{"compound": "hexagonal-diamond Ge", "space_group": "P63/mmc", "system": "+3.6% biaxial strain in the (0001) plane", "method": "LAK", "energy relative to the unstrained cell [meV/atom]": 29.51, "mean in-plane stress, positive in tension [GPa]": 4.976}
{"compound": "NbVO4", "space_group": "#109", "system": "uniaxial strain ∥ [001]: -1.5%", "method": "PBEsol", "magnetic moment [μB per atom]": 0.33}